First-principles data

At the HSE06 level, the H–O complex (Hᵢ–O_As) in cubic gallium arsenide (charge +1, spin 1/2, about Cs symmetry, nucleus: As with 4 Ga at 2.43 to 2.45 Å, 2.43 Å from the atom with the most spin, mean of 2 alike) (remark: this charge is never the stable one) shows a ⁷⁵As NQCC of 10.4 MHz, an asymmetry parameter of the electric-field-gradient (EFG) tensor of 0.50, a local spin population from Voronoi analysis of 0.052 electrons, an integrated s spin density inside the atomic PAW sphere of 0.002 electrons, an integrated p spin density inside the atomic PAW sphere of 0.021 electrons and an integrated d spin density inside the atomic PAW sphere of 0.002 electrons.